Simulation summary

freestanding (101)-oriented ZrO2 thin film 7 cation layers thick, cut from the ferroelectric orthorhombic Pca2_1 phase, polar axis along c, clean surfaces by r²SCAN+rVV10 (remark: not checked against measurements; it may have no barrier to the lower form; only metastable; the k-mesh can miss a band edge) => electron affinity from the bulk CBM at the positive polar surface 1.69 eV, electron affinity from the bulk CBM at the negative polar surface 3.11 eV